crystal	symmetry	case	method	remark	result
missing O atom near the interface of amorphous SiO₂ with amorphous InGaZnO₄, atomistic model 2	-	0.4 Å into the amorphous SiO2 from interface 1, at a site bonded to 2 In + 1 Si	HSE06	one site in one model	net spin moment (charge state +2) 0.00 μB; shortest distance across the vacancy, Si-In (charge state +2) 4.05 Å
gas-phase reaction SiCl3(CH2CH2CH3) + Si(OOH)(OSiH3)3 → Si(OSiH3)3(OOSiCl2(CH2CH2CH3)) + HCl	-	second reactant: a molecular model of a hydroperoxide; surface modeled: silica	ωB97M-V//ωB97X-D3(BJ)	not checked against measurements	activation enthalpy at 298 K (from separated reactants, singlet path) 81.1 kJ/mol
cubic Ge	Fd3̄m, cubic	in tension along [100], other stresses relaxed	r²SCAN	-	transverse strain (along [010], at 1% tensile strain) -0.3 %; transverse strain (along [010], at 2.5% tensile strain) -0.6 %; transverse strain (along [010], at 5% tensile strain) -1.2 %; transverse strain (along [010], at 7.5% tensile strain) -1.6 %; transverse strain (along [010], at 10% tensile strain) -1.9 %; transverse strain (along [010], at 12.5% tensile strain) -2.3 %
gas-phase dissociative electron attachment e⁻ + ZnCl(NEt2) → Zn(NEt2) + Cl⁻	-	-	r2SCAN-D4//ωB97X-D3(BJ)	not checked against measurements	thermochemical threshold energy at 0 K 1.05 eV
α-quartz SiO2	P3221	C on O's site, charge 0, spin 1, about C1 symmetry, nucleus: C with 2 Si at 1.79 Å, part of the defect and with the most spin	HSE06	-	principal ¹³C hyperfine value (smallest in size) 26.0 MHz; principal ¹³C hyperfine value (middle in size) 135 MHz; principal ¹³C hyperfine value (largest in size) 139 MHz; core-polarization part of the isotropic ¹³C hyperfine coupling -82.2 MHz
monoclinic HfO2	P21/c	C on O's site next to C on O's site, charge 0, at a 4-fold site of O and a 3-fold site of O, C1 symmetry	PBEsol at r2SCAN's lattice	-	bond length C-C (at the defect) 1.390 Å
free-standing (100) slab of nonpolar orthorhombic (Pbcn) Hf₀.₅Zr₀.₅O₂ with 6 cation layers	-	indexed on a 4.9 × 5.7 × 5.2 Å cell, Hf and Zr in alternate planes, at -3% biaxial strain, bare	HSE06 on r2SCAN+rVV10 geometries	not checked against measurements; the film left that phase as it relaxed, and what it became depends on the search	excess energy per surface area (mean of both faces, relative to the equally strained crystal) 1.397 J/m²; energy relative to the bulk monoclinic (P21/c) phase without strain 537.3 meV per cation; magnitude of the difference between its faces' vacuum levels 0.00 eV
vacancy-compensated Sc-doped Pca2₁ Hf₀.₅Zr₀.₅O₂, Sc on 6.25% of cation sites and vacancies on 1.56% of O sites	-	(111) film at 0% biaxial strain, one quasi-random Hf15Zr15Sc2O63 cell, uniform polarization reversal with oxygen crossing the cation planes, through Pbcm	r2SCAN+rVV10	not checked against measurements	switching barrier 151.4 meV per formula unit; energy of the reversed state relative to the start, with the dopants left in place 2.6 meV per formula unit; spontaneous polarization (half the charge switched along c) 66.8 μC/cm²; spontaneous polarization (normal to the film) 38.9 μC/cm²
dissociative attachment process e + InF₃(C₂H₄) → F⁻ + InF₂(C₂H₄) in the gas phase	-	-	CCSD(T)//ωB97X-D3(BJ)	not checked against measurements	thermochemical threshold energy at 0 K 1.42 eV
reaction IrI₂(g) → IrI(g) + I(g)	-	-	ωB97M-V//ωB97X-D3(BJ)	not checked against measurements; includes a large, rough spin-orbit shift	bond dissociation energy at 0 K 2.60 eV
amorphous In-Zn oxide (In:Zn = 1:1)	-	O atom (bonded to 4 In; 3.62 Å from the defect) at an O vacancy (charge 0; the missing O was bonded to 3 In and 1 Zn; nearest metals Zn at 1.8 Å, In at 2.0 Å, In at 2.5 Å, In at 2.7 Å and Zn at 2.8 Å)	HSE06 on r2SCAN geometries	such values missed their lab check; a learned potential made the glass; the sign means little, as η is near 1	quadrupole coupling C_Q of ¹⁷O -1.51 MHz
initially bare Si0.5Ge0.5(100), with buckled dimers (p(2×2)), after adsorbing 4.9 Br per nm²	-	1.23 nm² cell	r2SCAN+rVV10	one random arrangement of the alloy; this method missed its lab check on level shifts	highest occupied level of the slab's upper half (relative to vacuum) -5.91 eV; lowest unoccupied level of the slab's upper half (relative to vacuum) -5.27 eV
cubic ZrB₁₂	Fm3̄m, cubic	-	optB88-vdW//rev-vdW-DF2	not checked against measurements	harmonic free energy of formation at 200 °C -0.240 eV/atom; harmonic free energy of formation at 300 °C -0.242 eV/atom; harmonic free energy of formation at 400 °C -0.244 eV/atom
single gas-phase pair of neutral B and As atoms	-	lowest electronic state found, positive if the As end is positive	scalar-relativistic r2SCAN	-	dipole moment (0.8 Å apart) 1.00 D; dipole moment (0.9 Å apart) 0.84 D; dipole moment (1 Å apart) 0.47 D; dipole moment (1.1 Å apart) 0.03 D; dipole moment (1.2 Å apart) -0.33 D; dipole moment (1.3 Å apart) -0.55 D
diffusion of the interstitial H along the Σ13 (510)[001] symmetric tilt grain boundary in diamond-cubic Si	-	charge 0	r²SCAN	not checked against measurements	segregation energy from the same defect in bulk Si (negative if bound) -0.74 eV
amorphous oxide with a metal composition of In:Ga:Zn = 2:1:2	-	Zn atom (bonded to 5 O; to 4 O without the defect; 3.10 Å from the defect) at an O vacancy holding two H (charge +2; as one H on metal and a hydroxyl; the missing O was bonded to 1 In, 1 Ga and 2 Zn; nearest metals Zn at 1.8 Å, Zn at 2.0 Å, Ga at 2.2 Å, In at 2.9 Å and Zn at 3.3 Å)	r²SCAN	such values missed their lab check; a learned potential made the glass	quadrupole coupling C_Q of ⁶⁷Zn 25.3 MHz; field-gradient asymmetry η 0.45
amorphous oxide with a metal composition of In:Ga:Zn = 1:1:4	-	Zn atom (bonded to 4 O; 3.39 Å from the defect) at an O vacancy holding one H (charge +1; as H on metal; the missing O was bonded to 1 In, 1 Ga and 2 Zn; nearest metals Ga at 1.9 Å, Zn at 2.0 Å, In at 2.5 Å, Zn at 2.6 Å and Zn at 3.3 Å)	r²SCAN	such values missed their lab check; a learned potential made the glass	quadrupole coupling C_Q of ⁶⁷Zn 25.0 MHz; field-gradient asymmetry η 0.47
F-doped amorphous In-Zn-O (one F_O, In:Zn = 1:2)	-	at an O site originally bonded to Zn at 1.95 Å, Zn at 2.03 Å, In at 2.12 Å, In at 2.51 Å, Fermi level at the conduction band minimum, against ½F2 and ½O2	HSE06 (relaxed in HSE06)	a learned potential made the glass; not checked against measurements; one site in one model	formation energy (charge +1) -1.50 eV; formation energy (charge -1) 0.34 eV
the gas-phase dissociation CH2I → CHI + H	-	-	B2GP-PLYP-D3(BJ)//ωB97X-D3(BJ)	not checked against measurements; a ground state's spin is unsure	bond dissociation energy at 0 K 4.45 eV
Si(NHSiH₃)₂(NH₂)-NH₂ + H2O reaction in aqueous solution (H₂PO₄⁻-assisted Si–N cleavage, silicon nitride cluster model)	-	3 further explicit waters, etchant at 1 mol/L, associative path	ωB97M-V/SMD//B3LYP-D4	this method missed its lab check; ωB97M-V's Si-N barriers are far below those from measured etch rates	gas-phase electronic part of the Gibbs energy barrier at 25 °C 35.1 kJ/mol; continuum solvation part of the Gibbs energy barrier at 25 °C 13.5 kJ/mol; zero-point part of the Gibbs energy barrier at 25 °C -1.7 kJ/mol; thermal enthalpy part of the Gibbs energy barrier at 25 °C -2.7 kJ/mol; entropic (-TΔS) part of the Gibbs energy barrier at 25 °C 6.1 kJ/mol
perovskite CaTiO₃ supercell of 8 formula units with 1 Ti replaced by Sc and another 1 by Ta	-	lowest arrangement found, stress-free, space group P1, pseudocubic axes a ≤ b ≤ c, single domain at 0 K and fixed strain	r2SCAN+rVV10 with PBEsol's Born charges and ε∞	this method missed its lab check; the cell is polar, so this may be a frozen ferroelectric's response; r2SCAN+rVV10 overestimates undoped CaTiO3's permittivity	mean static permittivity 129; static permittivity along a 138; static permittivity along b 139; static permittivity along c 109
bare Co(0001)	-	inhibitor layer of bis(dimethylamino)dimethylsilane (bound by SiMe2(NMe2)2 → SiC6H17N2* + ½ H2), 1.47 nm² cell	r2SCAN+rVV10	this method missed its lab check on layers' densities and losses; another form might fill its gaps	reaction energy per added molecule (from 0 to 0.7 per nm²) -1.20 eV; reaction energy per added molecule (from 0.7 to 1.4 per nm²) -0.60 eV
gas-phase dissociation GaH3(NMe3) → GaH2(NMe3) + H	-	-	ωB97M-V//ωB97X-D3(BJ)	not checked against measurements	bond dissociation energy at 0 K 3.57 eV
hydroxylated hexagonal La₂O₃(0001) surface with 10.0 OH/nm²	-	reaction O-H* + SiMe3(NMe2) → O-SiMe3* + HNMe2 (first ligand exchange), 1.20 nm² cell	r2SCAN+rVV10	-	zero-point correction to the activation barrier (from the adsorbed state) -0.01 eV; zero-point correction to the transition-state energy (relative to the separated reactants) -0.01 eV; zero-point correction to the adsorption energy before reaction 0.00 eV; zero-point correction to the reaction energy (from the separated reactants to the separated products) 0.08 eV